Simulation summary

compound & symmetry & method & electronic DOS in a window of about ±0.4 eV centered on the Fermi energy [states/eV per atom] \\
\hline
Hf2Zr2CN3 & Cmmm & WC & 0.280 \\